DFT-r2SCAN run on NiMo2O7 in P21 finished: formation energy from the elements = -1.8 eV atom⁻¹
r2SCAN+rVV10 run on NaNi2P2 in P4/mmm finished: largest site-resolved magnetic moment = 0.22 Bohr magnetons, saturation magnetic polarisation J_s = 0.08 T, magnitude of the spin polarisation P at the Fermi energy = 24 %, energy advantage of parallel spin alignment over the best alternative arrangement = 7 meV per magnetic atom